First-principles data

We ran rev-vdW-DF2//r²SCAN+rVV10 on HfCl$_{4}$ on α-cristobalite SiO$_{2}$(101) with 2.4 trimethylsiloxy and 2.4 OH groups per nm² (coverage 0.61 per nm², intact) (remark: not checked against measurements; distant slab atoms move, so it may depend on the cell's size; one of several forms of this termination) and found that its adsorption energy (negative if bound) is -0.75 eV.
When O_S point defect in suspended monolayer 1T-ZrS$_{2}$ is calculated with r²SCAN+rVV10 (remark: a lower bound, as the guest's own compounds aren't counted; not checked against measurements), the formation energy when neutral (Zr-rich, with O from O2 gas) is -5.07 eV and the formation energy when neutral (S-rich, with O from O2 gas) is -2.47 eV.
We ran r²SCAN on an In atom (bonded to 6 O at 2.10 to 2.50 Å) in In-Zn-O in the amorphous phase (In:Zn at. ratio 5:1) (defect-free, quenched sample 1) (remark: such values missed their lab check, which had only other elements; a learned potential made the glass) and found that its quadrupole coupling C_Q of ¹¹⁵In is 140 MHz and its field-gradient asymmetry η is 0.49.
We ran transition-state theory on r²SCAN+rVV10 on bis(tert-butylimido)bis(dimethylamido)molybdenum adsorbed on a full inhibitor layer of butylphosphonic acid (bound by BuPO3H2 + OH* → PC4H10O3* + H2O; 5.4 per nm²), less one molecule per cell, on amorphous Al$_{2}$O$_{3}$ with 7.2 OH per 100 Å² of surface (1.11 nm² cell, gas at 10 Pa) (remark: not checked against measurements; crowded by its periodic images; one patch of a glass that a learned potential made; the reference layer relaxed to a lower form; the slab has a lower form; with estimated vibrations) and found that its log10 of the equilibrium fractional coverage by the intact molecule, ignoring reactions (250 °C) is -7.9.
When S substituting for one Si atom at a depth of 2.6 Å in Si-terminated RhSi(011) (MnP structure) (axes b < a < c) is calculated with rev-vdW-DF2 (remark: this method missed its lab check on pure metals; reference state: run without spin, though it may be magnetic), the segregation energy (from the like site 4.2 Å deep, negative if this site is favored) is 0.37 eV.
We ran LAK on r²SCAN geometries on a Zn atom (bonded to 4 O; 3.69 Å from the defect) at interstitial H (charge -1; as a hydroxyl; nearest metals Zn at 2.4 Å, Zn at 2.4 Å, Ga at 3.1 Å, In at 3.4 Å and Ga at 3.4 Å) in amorphous In-Ga-Zn-O (In:Ga:Zn = 1:1:4) (remark: such values missed their lab check; a learned potential made the glass; metals trap two of the electrons, and in HSE06 such forms are almost never as stable as charge +1) and found that its quadrupole coupling C_Q of ⁶⁷Zn is -17.4 MHz.
When CH3NH adsorbed on Ru(10-15) is calculated with rev-vdW-DF2, the shortest bond from adsorbate N to surface Ru is 2.10 Å, the C-H bond length within the adsorbate is 1.10 Å, the C-N bond length within the adsorbate is 1.47 Å and the N-H bond length within the adsorbate is 1.02 Å.
When the surface reaction MoOBr$_{3}$_ads → MoBr$_{3}$_ads + O_ads on single-crystal Mo(110) is calculated with harmonic transition-state theory on rev-vdW-DF2 (remark: this method missed its lab check on barriers; a reactant or product has no intact minimum; further bonds break past the saddle), the log10 of the forward rate constant in s⁻¹ (200 °C) is 5.5, the log10 of the forward rate constant in s⁻¹ (300 °C) is 6.7 and the log10 of the forward rate constant in s⁻¹ (400 °C) is 7.6.
We ran binary-encounter-Bethe (BEB) theory on Hartree-Fock orbitals with an ωB97M-V threshold on gaseous ICN (name: cyanogen iodide) (remark: not checked against measurements) and found that its peak total electron-impact ionization cross section is 7.55 Å² and its electron energy at the peak of the ionization cross section is 68 eV.
We ran r²SCAN-D4//ωB97X-D3(BJ) on the electron-impact fragmentation of AlCl(NH₂)₂ gas into the cation Al(NH₂)₂⁺ and the atomic anion Cl⁻ (remark: not checked against measurements) and found that its thermochemical threshold energy at 0 K is 8.35 eV.
We ran HISS on an undercoordinated Si atom with three O neighbours near the interface in model 2 of SiO$_{2}$ on Si(001) (2.6 Å into the amorphous SiO2 from interface 1) (remark: one site in one model; its depth differs with its charge; the same calculation in HSE06 missed its lab check) and found that its effective correlation energy U (charge 0) is 1.79 eV.
We ran r²SCAN+rVV10 on a supported Ta_2 cluster on a single layer of WS$_{2}$ (lowest form found, unreacted with the surface) (remark: this method missed its lab check; a much lower form may have been missed; rests on an intact structure that is metastable against reacting with the surface) and found that its binding energy per atom against isolated adatoms (positive if bound) is 1.17 eV, its energy to detach one atom as an isolated adatom is 2.35 eV, its energy per atom relative to the bulk metal is 4.78 eV and its binding energy per atom against free atoms (positive if bound) is 3.52 eV.
We ran scalar-relativistic r²SCAN on an isolated pair of neutral Si and Ar atoms (lowest electronic state found, relative to the separate atoms) (remark: not checked against measurements) and found that its interaction energy (2.8 Å apart) is -0.020 eV.
When a vacancy on the Si sublattice (VSi) in cubic RuSi [Pm$\bar{3}$m, cubic] is calculated with GGA-PBEsol (remark: the same calculation in r2SCAN missed its lab check on diffusion in compounds), the effective formation energy (stoichiometric crystal at 300 °C) is 0.84 eV.
We ran r²SCAN+rVV10 on NH$_{2}$ adsorbed on bare bixbyite-structured In$_{2}$O$_{3}$(111) (coverage 0.56 per nm², intact) (remark: a self-trapped state could be lower; the gap nearly closes, so it's sensitive to the cell and method; a bond of the surface opens) and found that its shortest bond from adsorbate N to surface In is 2.26 Å, its shortest bond from adsorbate N to surface O is 1.43 Å and its largest change in N-H bond length on adsorption is -0.007 Å.
When an O atom (bonded to 4 In; 2.86 Å from the defect) at interstitial H (charge -1; as H on metal; nearest metals Ga at 1.9 Å, In at 2.0 Å, Zn at 2.5 Å, In at 3.0 Å and In at 3.1 Å) in amorphous In-Ga-Zn-O (In:Ga:Zn = 2:1:1) is calculated with r²SCAN (remark: such values missed their lab check; a learned potential made the glass; usually not the lowest form at this charge), the quadrupole coupling C_Q of ¹⁷O is 2.24 MHz and the field-gradient asymmetry η is 0.72.
We ran ωB97X-D3(BJ) on the gas-phase HfCl$_{4}$ + Al(CH$_{3}$)$_{3}$ ligand-exchange product complex before dissociation into Hf(CH$_{3}$)Cl$_{3}$ and Al(CH$_{3}$)$_{2}$Cl (singlet) and found that its Al-Cl distance (bond that the reaction forms) is 2.29 Å and its Al-Cl Mayer bond order (bond that the reaction forms) is 0.61.
We ran ωB97M-V//ωB97X-D3(BJ) on loss of OH⁺ from gaseous HfO(OH)⁺ to leave neutral HfO (remark: not checked against measurements) and found that its dissociation energy at 0 K is 10.35 eV.
We ran transition-state theory on HSE06-D3(BJ)//r²SCAN+rVV10 on the reaction O-H* + Hf(MeCp)2Me(OMe) → O-Hf(MeCp)2(OMe)* + CH4 (Hf(MeCp)2Me(OMe) = methoxo(methyl)bis(methylcyclopentadienyl)hafnium) at a full inhibitor layer of trimethoxy(propyl)silane (bound by Si(nPr)(OMe)3 + H* → SiC5H13O2* + CH4O; 2.5 per nm²), less one molecule per cell, on amorphous HfO$_{2}$ with 6.7 OH per 100 Å² of surface (1.19 nm² cell, gas at 10 Pa) (remark: not checked against measurements; a spectator ligand has slipped on or left its metal; one patch of a glass that a learned potential made; with estimated vibrations) and found that its log10 of the net rate per site in s⁻¹, ignoring competing reactions (150 °C) is -15.5, its log10 of the net rate per site in s⁻¹, ignoring competing reactions (250 °C) is -13.4 and its log10 of the net rate per site in s⁻¹, ignoring competing reactions (350 °C) is -12.0.
When the reaction PH3(g) → PH2* + H* (dissociative adsorption) at the two atoms of one dimer (bare Ge and bare Ge) on adsorbate-free Si(001)-(2×1) (2.36 nm² cell) is calculated with RPBE//r²SCAN+rVV10 (remark: not checked against measurements), the reaction energy (from the separated reactants to the product) is -0.93 eV.
We ran harmonic transition-state theory on optB88-vdW//rev-vdW-DF2 on CH$_{3}$CCHC(CH$_{3}$)O* → CH$_{3}$CCHC(CH$_{2}$)O* + H* on Co/Si-terminated CoSi(100) (remark: the same calculation in rev-vdW-DF2 missed its lab check on barriers) and found that its log10 of the forward rate constant in s⁻¹ (200 °C) is 7.7, its log10 of the forward rate constant in s⁻¹ (300 °C) is 8.7, its log10 of the forward rate constant in s⁻¹ (400 °C) is 9.3 and its log10 of the backward rate constant in s⁻¹ (300 °C, per site at unit coverages) is 9.3.
We ran LDA on wurtzite GaN with Zn on 4.17% of the cation sites and O on 4.17% of the anion sites (stress-free, one quasi-random Ga46Zn2N46O2 cell, single domain) (remark: not checked against measurements) and found that its elastic constant C11 is 356 GPa, its elastic constant C12 is 137 GPa, its elastic constant C13 is 101 GPa, its elastic constant C33 is 398 GPa and its elastic constant C44 is 93 GPa.
When a C atom (bonded to 2 H and 2 C; one of 2 alike) of intact adsorbed trimethyl(pyrrolidino)silane on pristine TiN (100) facet (coverage 0.86 per nm²) is calculated with r²SCAN on r²SCAN+rVV10 geometries, the Bader charge of C (ground state) is 0.06 e.
We ran binary-encounter-Bethe (BEB) theory on Hartree-Fock orbitals with an ωB97M-V threshold on gaseous SiH3(iPr-amd) (name: (N,N'-diisopropylacetamidinato)silane) (remark: not checked against measurements) and found that its peak total electron-impact ionization cross section is 28.0 Å² and its electron energy at the peak of the ionization cross section is 76 eV.
When an O vacancy in amorphous Ga-Zn oxide (Ga:Zn = 1:2) (156-atom sample no. 5) is calculated with HISS (remark: a learned potential made the glass; not checked against measurements), the long-range migration barrier from the deepest site (charge +2) is 1.66 eV.
We ran CCSD(T)//ωB97X-D3(BJ) on the process e⁻ + MoCl$_{3}$(NH$_{2}$) → MoCl$_{3}$⁻ + NH$_{2}$ (DEA, gas phase) (remark: not checked against measurements) and found that its thermochemical threshold energy at 0 K is 0.59 eV.
When an O atom (neighbours Zn at 1.83 Å (which has 3 O), Zn at 1.94 Å (4 O), In at 2.03 Å (5 O)) in amorphous InGaZnO4 of low density (4.75 g/cm³) (defect-free, quenched sample 2, 1 eV broadening, energy scale calibrated to ZnO's measured peak) is calculated with r²SCAN with a full core hole (remark: such values missed their lab check; a learned potential made the glass), the onset of the O K-edge absorption (where the cross-section reaches 0.25 Mb) is 531.41 eV, the centroid of the O K-edge absorption (over 528 to 548 eV) is 538.54 eV, the peak energy of the O K-edge absorption (1st of 2 peaks) is 533.7 eV and the peak energy of the O K-edge absorption (2nd of 2 peaks) is 537.2 eV.
When the surface reaction C$_{2}$H$_{5}$(a) → CH$_{3}$CH(a) + H(a) on the Si termination of TiSi(210) (unit cell axes b < c < a) is calculated with rev-vdW-DF2 (remark: this method missed its lab check; the barrier may be too low, as DFT didn't follow the whole path), the activation barrier from the adsorbed reactant is 0.65 eV.
We ran PBEsol ΔSCF on r²SCAN geometries on Bi replacing Si (BiSi) in beta-Si$_{3}$N$_{4}$ (charge +1, atom: Si with 4 N at 1.73 to 1.77 Å, 3.8 Å from the defect) (remark: such values missed their lab check; the frozen core may make Si's shifts 10 to 20% too large) and found that its core-level Si 2p binding-energy shift (relative to the perfect crystal) is 0.56 eV.
When the aqueous cleavage of the Si-O bond of Si(CH2NH2)(OH)2-OSiH3 (a cluster model of a low-k film or a silane's monolayer) by OH⁻ (3 further explicit waters, etchant at 1 mol/L, an alternative to the lowest path found, associative path) is calculated with ωB97M-V/C-PCM//B3LYP-D4 (remark: this method missed its lab check), the Gibbs energy barrier at 25 °C (largest rise from the reactants or any minimum reached first) is 74.5 kJ/mol.
We ran r²SCAN on r²SCAN+rVV10 geometries on the reaction Si-O + H2O → Si-OH + H-O of one molecule with one Si-O bond in methyl-terminated OSG (SiCOH) with Me/Si ≈ 0.67 (Si$_{27}$C$_{18}$O$_{45}$H$_{54}$ cell) (mean over 3 typical bonds) (remark: barely checked against measurements; the glass is a bond-switching model; probably about 0.2 eV too low, to judge by coupled cluster on molecules) and found that its transition-state energy (relative to the free gas and the empty glass) is 1.56 eV and its activation barrier (from the molecule's lowest state beside the bond) is 1.84 eV.
When Ni on Al's site paired with one Al vacancy in NiAl [Pm-3m] is calculated with GGA-PBEsol (remark: the same calculation in r2SCAN missed its lab check on diffusion in compounds; its lowest form is Ni vacancy plus 2 × Ni on Al's site), the effective formation energy (stoichiometric crystal at 300 °C) is 1.78 eV.